Nb$_{3}$TiC$_{2}$Ge$_{2}$ (space group P3m1), Ti-site Zr, substituted fraction x = 1/4; DFT-r2SCAN; lattice parameter along the a axis: 3.215 angstrom; lattice constant c: 12.78 angstrom; mean dopant–neighbour distance over the 3 closest atoms: 2.271 angstrom; ΔV$_{atom}$/V$_{atom}$: 1.390 %
Rh$_{2}$Pt (space group P$\bar{3}$m1), Pt-site Al, substituted fraction x = 1/9; DFT-r2SCAN; lattice parameter along the a axis: 2.716 angstrom; lattice constant c: 6.659 angstrom; mean dopant–neighbour distance over the 12 closest atoms: 2.691 angstrom; ΔV$_{atom}$/V$_{atom}$: -0.626 %
Zn$_{2}$InPN$_{4}$ (space group Pmn2$_{1}$), In-site Cd, substituted fraction x = 1/4; DFT-r2SCAN; lattice parameter along the a axis: 6.409 angstrom; lattice parameter b: 5.498 angstrom; lattice constant c: 5.240 angstrom; mean dopant–neighbour distance over the 4 closest atoms: 2.237 angstrom; ΔV$_{atom}$/V$_{atom}$: 0.280 %
V$_{8}$Mo$_{3}$ (space group C2/m); DFT-r2SCAN; lattice parameter along the a axis: 12.38 angstrom; lattice parameter b: 4.318 angstrom; lattice constant c: 6.543 angstrom; crystal density: 7.582 g/cm^3; mean nearest-neighbor separation: 2.554 angstrom; angle between the a and c axes of the conventional cell: 119.5 °
RhCoZnSn (space group F-43m); DFT-PBEsol; lattice parameter along the a axis: 6.065 angstrom
MnNi3Zn2 (space group P-3m1), Al substituting for Ni (next to 1 Mn and 7 Zn), 1 in 18; DFT-PBEsol; lattice parameter along the a axis: 4.033 angstrom; lattice constant c: 9.907 angstrom; mean dopant–neighbour distance over the 8 closest atoms: 2.583 angstrom; ΔV$_{atom}$/V$_{atom}$: 1.179 %
NbVO$_{5}$ (space group C2/m), Nb-site Sn, substituted fraction x = 1/6; r2SCAN+D3(BJ) (remark: doubtful: a label or description may not fit the structure that was computed); lattice parameter along the a axis: 10.23 angstrom; lattice parameter b: 3.716 angstrom; lattice constant c: 10.89 angstrom
ZnSnPSb (space group Cc); DFT-PBEsol; lattice parameter along the a axis: 8.422 angstrom; lattice parameter b: 8.423 angstrom; lattice constant c: 7.258 angstrom; crystal density: 5.323 g/cm^3; mean nearest-neighbor separation: 2.470 angstrom; angle between the a and c axes of the conventional cell: 125.3 °
Cd2SnSiP4 (space group I-4); DFT-HSE06; lattice parameter along the a axis: 5.809 angstrom; lattice constant c: 11.05 angstrom; crystal density: 4.413 g/cm^3; mean nearest-neighbor separation: 2.370 angstrom; shortest interatomic distance d$_{min}$: 2.258 angstrom
orpiment (arsenic trisulfide) (space group P2$_{1}$/c), S-site Sb (site 1 of 3), substituted fraction x = 1/24; r2SCAN+D3(BJ); lattice parameter along the a axis: 4.320 angstrom; lattice parameter b: 9.611 angstrom; lattice constant c: 12.28 angstrom; mean dopant–neighbour distance over the 2 closest atoms: 2.680 angstrom; ΔV$_{atom}$/V$_{atom}$: 1.321 %
Sr$_{3}$CoPtO$_{6}$ (space group R$\bar{3}$c); DFT-r2SCAN; lattice parameter along the a axis: 9.576 angstrom; lattice constant c: 11.25 angstrom
B2 VRu (space group Pm-3m), Pd substituting for V, 25% Pd; DFT-r2SCAN; lattice parameter along the a axis: 3.005 angstrom; mean dopant–neighbour distance over the 8 closest atoms: 2.623 angstrom; ΔV$_{atom}$/V$_{atom}$: 1.865 %
AuSnBi (space group P3m1), Sb substituting for Sn, 1 in 9; DFT-r2SCAN; lattice parameter along the a axis: 4.261 angstrom; lattice constant c: 5.160 angstrom; mean dopant–neighbour distance over the 3 closest atoms: 2.738 angstrom; ΔV$_{atom}$/V$_{atom}$: -0.216 %
Ca2Au2Zn (space group P4/mbm); DFT-r2SCAN; lattice parameter along the a axis: 7.422 angstrom; lattice constant c: 4.234 angstrom; crystal density: 7.682 g/cm^3; mean nearest-neighbor separation: 2.894 angstrom; shortest interatomic distance d$_{min}$: 2.860 angstrom
zinc molybdate (space group P2$_{1}$/c), Mo-site Nb, substituted fraction x = 1/4; DFT-PBEsol; lattice parameter along the a axis: 5.998 angstrom; lattice parameter b: 10.29 angstrom; lattice constant c: 11.86 angstrom; mean dopant–neighbour distance over the 4 closest atoms: 1.835 angstrom; ΔV$_{atom}$/V$_{atom}$: 1.313 %
CdMgO2 (space group P1); DFT-r2SCAN; lattice parameter along the a axis: 3.367 angstrom; lattice parameter b: 5.868 angstrom; lattice constant c: 5.963 angstrom; crystal density: 5.038 g/cm^3; mean nearest-neighbor separation: 2.024 angstrom; Mg–neighbour distance averaged over the 4 closest atoms: 1.977 angstrom